Compound, Symmetry, System, Method, Remark, Result, measured
Cl₂ adsorbed on the Ir(111)(2×2)-O surface with O in fcc hollows at 1/4 ML, -, molecularly adsorbed at 0.98 per nm², r2SCAN+rVV10, "at best metastable, as a reacted form is lower in r2SCAN+rVV10", net Bader charge on the adsorbate -0.26 e; work function change on adsorption 0.38 eV, -
SiO₂ in the amorphous state, -, "reaction Si-O + HF → Si-F + H-O of one molecule with one Si-O bond, initial state with the molecule next to one representative site: d(Si–O) = 1.62 Å, ∠Si–O–Si = 128°, attacked Si neighbors 4 O, leaving O neighbors 2 Si", r2SCAN+rVV10, a learned potential made the glass, distance from the attacked Si to the leaving O 1.64 Å; distance from the attacked Si to the molecule's F 3.39 Å; distance from the molecule's F to the transferred H 0.94 Å; distance from the leaving O to the transferred H 1.83 Å, -
hydroxylated α-Al₂O₃ (0001) facet with bridge-bonded OH at a surface concentration of 15.3/nm², -, "surface O atom (bonded to H and 2 Al, and to Hf of the adsorbate; donating 2 H bonds to O; level with the adsorbate-free surface's top heavy atom; one of 3 alike) beside intact adsorbed HfCl4, 0.73 nm⁻² coverage", r2SCAN+rVV10, -, bond length O-H 0.99 Å; shortest bond length O-Al 1.90 Å; longest bond length O-Al 2.00 Å; bond length O-Hf (to the adsorbate) 2.25 Å; shortest hydrogen-bond length from H to its acceptor (donated to O) 2.01 Å, -
diamond cubic silicon, Fd3̄m, "Ta in an interstitial position (Taᵢ), total magnetization (μB): 1 for q = 0, 0 for q = -1", r2SCAN, this method missed its lab check, transition level above valence band (0/-1) 0.67 eV; transition level below conduction band (0/-1) 0.11 eV, "Si (Fd-3m): defect level below the conduction band = 0.22 eV (for Ta, acceptor, probably interstitial), defect level below the conduction band = 0.22 eV (for Ta, acceptor, interstitial)"
H⁻ production by DEA to gas-phase AsH(NH₂) with As(NH₂) as the neutral fragment, -, -, B2GP-PLYP-D3(BJ)//ωB97X-D3(BJ), not checked against measurements; a ground state's spin is unsure, thermochemical threshold energy at 0 K 2.30 eV, -
low-density a-InGaZnO₄ (ρ = 5.53 g/cm³), -, "In atom (bonded to 5 O; 3.35 Å from the defect) at an O vacancy holding one H (charge -1; as H on metal; the missing O was bonded to 1 In, 1 Ga and 2 Zn; nearest metals Zn at 1.9 Å, Ga at 1.9 Å, In at 2.3 Å, Zn at 2.4 Å and Ga at 3.5 Å)", r2SCAN, "not checked against measurements; a learned potential made the glass; it may ionize in a larger cell; metals trap two of the electrons, and in HSE06 such forms are almost never as stable as charge +1; without the cell's charged background, about 0.2 eV higher per unit of positive charge; with the core hole its sign may differ", initial-state In 1s binding-energy shift (relative to its element's mean in the defect-free film) -0.38 eV; initial-state In 1s binding-energy shift (relative to the same atom without the defect) -0.28 eV, -
CoSi₂ (cobalt disilicide), Fm3̄m, "vacancy-mediated migration of Al, replacing silicon, with a silicon-site vacancy as its partner", optB86b-vdW on r2SCAN geometries, not checked against measurements; a structure wasn't relaxed in its final electronic state; a saddle isn't fully relaxed; an upper bound; activation energies built on it missed their lab check, migration barrier (in all three dimensions) 1.73 eV; top of the highest hop in which the guest moves (above the lowest guest-vacancy pair) 1.26 eV, -
argutite (germania), -, "Ga substituting for Ge (Ga_Ge), most favourable atomic arrangement for each defect charge", HSEsol, not checked against measurements, "relaxation volume (charge -1, Fermi level at the valence band top) 3.0 Å³; relaxation volume (charge -1, Fermi level at the conduction band bottom) -5.3 Å³; slope of the formation energy with tensile biaxial strain in the (001) plane (charge -1, Fermi level at the valence band top) -60 meV/%; slope of the formation energy with tensile strain under uniaxial stress along [100] (charge -1, Fermi level at the valence band top) -16 meV/%", -
TiO₂ in its anatase form, -, "(101)-oriented film under +3% biaxial strain, space group C2/m, axes of the ideal anatase cell", PBEsol, the same calculation in r2SCAN+rVV10 missed its lab check; r2SCAN+rVV10 missed a lab check of how strain shifts anatase's soft mode, soft-mode frequency along a 268 cm-1; soft-mode frequency along b 133 cm-1; soft-mode frequency along c 309 cm-1; soft-mode share of the ionic permittivity along a 0.74; soft-mode share of the ionic permittivity along b 0.97; soft-mode share of the ionic permittivity along c 0.96, -
bare TiN(100) surface, -, "reaction Ru(EtCp)2 → C14H17Ru* + H* (by C-H scission, on the surface's metal atoms; Ru(EtCp)2 = bis(ethylcyclopentadienyl)ruthenium) at a full inhibitor layer of trimethoxy(phenyl)silane (bound by SiPh(OMe)3 → SiC8H11O2* + CH3O*; 1.1 per nm²), less one molecule per cell,, 1.78 nm² supercell, gas pressure 10 Pa", transition-state theory on rev-vdW-DF2//r2SCAN+rVV10, "not checked against measurements; from a constrained structure, not a true saddle; other bonds change too; with estimated vibrations", Arrhenius activation energy of the reaction from the adsorbed state (250 °C) 0.98 eV; log10 of the rate constant of the reaction from the adsorbed state in s⁻¹ (250 °C) 4.0; log10 of the reverse rate constant in s⁻¹ (250 °C) 11.9; log10 of the reaction probability per collision (250 °C) -5.0, -
dissociation of adsorbed NO into adsorbed N and O on Ru(101̄1), -, -, rev-vdW-DF2, -, N-O distance in the transition state (breaking bond) 1.68 Å; magnitude of the transition state's imaginary frequency (rigid slab) 469 cm-1; net Bader charge on the adsorbate in the transition state -1.16 e; zero-point correction to the forward barrier -0.04 eV, -
Ir_1 on W(110), -, -, r2SCAN+rVV10, -, distance to the nearest W atom (at its lowest site) 2.44 Å; height above the clean surface's outermost atom (at its lowest site) 1.82 Å; Bader charge (at its lowest site) -0.89 e; magnitude of its Hirshfeld spin moment (at its lowest site) 0.00 μB, -
the reaction Ni(cyclo[CCHCHCHCH])(CH2CHCH2)* → Ni(CH2CHCH2)* + cyclo[CCHCHCHCH]* on Al/Ni-terminated NiAl(110), -, -, r2SCAN+rVV10//rev-vdW-DF2, the same calculation in rev-vdW-DF2 missed its lab check, activation barrier from the adsorbed reactant 0.81 eV, -
the aqueous cleavage of the Ge-F bond of [GeF4-F]⁻ by OH⁻, -, "3 further explicit waters, etchant at 1 mol/L, associative path", LC-ωPBE-D3(BJ)/SMD//B3LYP-D4, this method missed its lab check; continuum solvation is poor at so high a charge, "Gibbs energy of the reactant complex relative to the separated reactants (25 °C) 43.3 kJ/mol; Gibbs energy of the first transition state relative to the separated reactants (Ge-O forms and H transfer, 25 °C) 49.4 kJ/mol; Gibbs energy of the intermediate relative to the separated reactants (adduct, 25 °C) -66.7 kJ/mol; Gibbs energy of the second transition state relative to the separated reactants (Ge-F breaks, 25 °C) -7.3 kJ/mol; Gibbs energy of the product complex relative to the separated reactants (25 °C) -46.5 kJ/mol", -
polar orthorhombic HfO₂ (space group 29) with cation-site Sc at 6.25% and compensating O vacancies on 1.56% of the O sublattice, -, "single-domain (001) epitaxial film at +3% in-plane biaxial strain, single Hf₃₀Sc₂O₆₃ SQS, 1 ∥ long axis, 3 ∥ polarization defined relative to the fluorite phase", r2SCAN+rVV10, not checked against measurements, elastic constant C44 82 GPa; elastic constant C55 54 GPa; elastic constant C66 92 GPa, -
gaseous Sn(OiPr), -, name: isopropoxotin, ωB97M-V//ωB97X-D3(BJ), not checked against measurements, adiabatic ionization energy 6.29 eV, -
pristine (110) surface of CsCl-type RuSi, -, surface cell area 96 Å², PBEsol + Boltzmann transport, the same calculation in r2SCAN missed its lab check on pure metals, "diffuseness 1 - p of electron scattering (share of drift momentum lost, 0 if specular) 0.257; added resistivity times thickness per surface of a thick film (averaged over current directions) 7.97 μΩ cm nm; added resistivity times thickness per surface of a thick film (current along [001]) 3.32 μΩ cm nm; added resistivity times thickness per surface of a thick film (current along [1-10]) 12.62 μΩ cm nm; diffuseness 1 - p of electron scattering (share of drift momentum lost, 0 if specular) (before relaxation) 0.338; added resistivity times thickness per surface of a thick film (if it were fully diffuse) 31.03 μΩ cm nm", -
Si₅₂N₅₆H₁₆ model of Si-rich a-SiN:H with 13% hydrogen content, -, "reaction Si-N + HF → Si-F + H-N of one molecule with one Si-N bond, attack on the Si of an SiN4 unit at one 1.85 Å bond chosen for a low saddle point, leaving N shared by 3 Si at 110° and 131° to that bond", r2SCAN+rVV10, the glass is a bond-switching model; the molecule splits at another bond first, calculated gap of the cell at Γ (in the product) 2.59 eV, -
wurtzite gallium nitride, P6₃mc, "Re substituting for Ga (Re_Ga), total magnetization (μB): 1 for q = +1, 0 for q = 0", HSE06, such energies were too low in their lab check, vertical photoionization energy (electron release from charge 0) 0.86 eV; vertical emission energy if radiative (hole capture at charge 0) 2.35 eV, -
the gas-phase dissociative electron attachment e⁻ + SnHBr3 → SnHBr2 + Br⁻, -, -, PBE0-D3(BJ)//ωB97X-D3(BJ), not checked against measurements, thermochemical threshold energy at 0 K -0.14 eV, -
isolated neutral Xe–W diatomic system, -, "lowest electronic state found, relative to the separated-atom limit", scalar-relativistic CCSD(T), "not checked against measurements; lacks spin-orbit coupling, which matters here", interaction energy (2 Å apart) 6.253 eV; interaction energy (2.4 Å apart) 1.393 eV; interaction energy (2.6 Å apart) 0.616 eV; interaction energy (2.8 Å apart) 0.248 eV; interaction energy (3 Å apart) 0.080 eV; interaction energy (3.25 Å apart) -0.011 eV, -
gaseous MoH(CO)5⁻, -, "singlet, anion of: pentacarbonylhydridomolybdenum", ωB97X-D3(BJ), -, zero-point energy 1.267 eV, -
adsorbed palladium cluster of 4 atoms on the clean W-terminated WC(0001) surface, -, "lowest-energy isomer identified, without surface reaction", RPBE, "the same calculation in r2SCAN+rVV10 missed its lab check; a larger cell may hold a lower, longer shape; this method wrongly makes the bulk metal magnetic", energy per atom relative to the bulk metal -0.72 eV, -
O_i in a-In₂O₃, -, "at a site where it rests at charge 0 as a peroxide ion, with O bonded to In at 2.18 Å, In at 2.49 Å, In at 2.54 Å, and O bonded to In at 2.11 Å, In at 2.36 Å, In at 2.45 Å, Fermi level at the conduction band minimum, against ½O2", DD-PBE0, "a learned potential made the glass; not checked against measurements, and a related check on crystals missed; one site in one model", formation energy (charge 0) 1.15 eV; formation energy (charge -2) -1.33 eV, -
vapor-phase conversion of Al(CH₃)₂Cl and AlH(CH₃)₂ into AlH(CH₃)Cl and Al(CH₃)₃ by exchange of ligands, -, -, PBE0-D3(BJ)//ωB97X-D3(BJ), not checked against measurements, reaction enthalpy at 298 K 4.9 kJ/mol, -
CH₃N(CH₂)CH₂O + O → CH₃N(CH₂)CHO + OH reaction with all species adsorbed on Cu(111), -, -, RPBE//rev-vdW-DF2, not checked against measurements, reaction energy (each species adsorbed separately) -0.93 eV, -
Y₃WB₇, Cmcm, "geometry optimized at the r²SCAN level, axis convention a < c < b", HSE06 + Boltzmann transport with a constant mean free path, not checked against measurements, "transverse orbital magnetoresistance Δρ/ρ (averaged over three axes, with field times mean free path at 100 T nm) 8.0 %; transverse orbital magnetoresistance Δρ/ρ (averaged over three axes, with field times mean free path at 1000 T nm) 220 %; longitudinal orbital magnetoresistance Δρ/ρ (averaged over three axes, with field times mean free path at 100 T nm) 3.9 %; longitudinal orbital magnetoresistance Δρ/ρ (averaged over three axes, with field times mean free path at 1000 T nm) 43 %", -
rutile SnO2, P42/mnm, "La on Sn's site, with the pure elements as reservoirs", r2SCAN with HSE06 band edges, not checked against measurements, formation energy with Fermi level in mid gap -1.04 eV; most stable charge with Fermi level in mid gap -1 e, -
amorphous Si₃N₄ surface with 4.3 NH₂ nm⁻² and 4.3 NH nm⁻², -, "tetrakis(ethylmethylamido)hafnium adsorbed on a full inhibitor layer of acetic acid (bound by AcOH + NH2* → C2H3O2* + NH3; 4.3 per nm²), in-plane cell area 1.16 nm²", rev-vdW-DF2//r2SCAN+rVV10, not checked against measurements; crowded by its periodic images; one patch of a glass that a learned potential made; the slab has a lower form, molecular adsorption energy (negative if bound) -0.85 eV, -
an isolated pair of neutral He and Xe atoms, -, "lowest electronic state found, relative to the separate atoms", scalar-relativistic r2SCAN, this method missed its lab check on noble gases' repulsion below 80 eV, interaction energy (2.4 Å apart) 0.456 eV; interaction energy (2.6 Å apart) 0.232 eV; interaction energy (2.8 Å apart) 0.116 eV; interaction energy (3 Å apart) 0.058 eV; interaction energy (3.25 Å apart) 0.024 eV, -
"free-standing monolayer h-BN with a four-atom hole (one N and its three neighbours) whose 6 rim atoms are O-substituted, plus one adsorbed Mg atom", -, -, r2SCAN+rVV10, not checked against measurements; the saddle is unconfirmed, barrier to pass through the sheet from where it lands 0.92 eV, -
gas-phase dissociative electron attachment e⁻ + pyrrole → C4H4N (SMILES C1=C[N]C=C1) + H⁻, -, -, r2SCAN-D4//ωB97X-D3(BJ), not checked against measurements, thermochemical threshold energy at 0 K 3.24 eV, -